DFT results

ThGeTe (space group I4/mmm), (100) surface, 6.3 Å film
functional: r2SCAN+SOC
remark: doubtful: the cells may differ in a second way, such as a distortion that only some of them made, so their differences needn't come from the stated change
work function: 4.1 eV

PbSrNb2O6 (space group Cmmm), N substituting for O (2-fold site), 1 in 18
functional: DFT-r2SCAN
density of states within about 0.4 eV of the Fermi level: 0.253 states/eV per atom

AlB2P3(11-20) surface (space group P3m1, trigonal), 3.4 Å slab
functional: RPBE
electron affinity: 3.9 eV

Al2NP (space group R3m, rhombohedral), neutral H at an interstitial site (H_i), 28 atoms per supercell, pure elements as reference
functional: vdW-DF-C09
remark: doubtful: it includes the strain energy of another functional's geometry
formation energy: 1.0 eV

Li4Pt3Pd3B2 (space group P21), neutral B vacancy (site 1 of 2), 24-atom cell
functional: DFT-PBEsol
mean outward shift of the defect site's first shell of neighbours: -0.097 Å
largest shift of a host atom: 0.316 Å

Fe2Co3Ga(110) surface (space group P4/mmm, tetragonal), 4.0 Å slab
functional: PET-OMat-S (machine-learned potential)
surface energy: 1.9 J/m2

HfMoAs2 (space group Imm2)
functional: PET-OMAD-S (machine-learned potential)
remark: without LO-TO splitting
highest zone-center phonon frequency: 270 cm-1

Ge (germanium) (space group P-3m1, trigonal), neutral Ge vacancy (VGe), referenced to the elemental phases, 36 atoms per supercell, biaxial ε_∥ = +1.5% in (0001)
functional: DFT-PBEsol
formation energy: 2.4 eV
measured: Ge (Fd-3m): vacancy formation energy = 2.01 eV

Na3OCl (space group Pm-3m, cubic), neutral Li at an interstitial site (Li_i), 40 atoms per supercell, pure elements as reference
functional: RPBE+D3
remark: doubtful: it includes the strain energy of another functional's geometry
formation energy: 2.1 eV

LiC6(10-10) surface (space group P6/mmm, hexagonal), 14.9 Å slab
functional: DFT-PBEsol
mean distance to the nearest neighbour: 1.521 Å
distance between the film's outermost nuclei: 13.56 Å
shortest distance between two atoms: 1.291 Å

Pb2SSe (space group P2/m), (110) surface, 7.4 Å film
functional: PET-OMat-S (machine-learned potential)
surface energy: 0.3 J/m2

Mg3GaAlO6 (space group R3m, rhombohedral), O-site N (NO) (site 4 of 6), 1-in-24 replacement
functional: DFT-PBE
net spin moment of the cell: 1 μB
largest spin moment on one atom: 0.522 μB

ordered TlIn0.25Ga0.75Se2 (space group P-42m, tetragonal)
functional: PET-OMAD-S (machine-learned potential)
volume: 26 Å³/atom

GeSi2N4 (space group R3m, rhombohedral)
functional: DFT-PBE
theoretical widest gap near the Fermi level: 2.633 eV
theoretical gap between filled and empty levels: 2.633 eV

LuF3 (lutetium(III) fluoride) (space group P-3m1, trigonal), Lu-site Sr (SrLu), 1-in-9 replacement
functional: DFT-PBE
lattice constant a: 3.910 Å
lattice constant c: 4.319 Å
mean distance from the doped site to its 8 nearest neighbours: 2.450 Å
change in volume per atom: 3.527 %

BaNCSCl (space group P21/m, monoclinic)
functional: GW (G0W0 from PBEsol)
theoretical band gap: 6.3 eV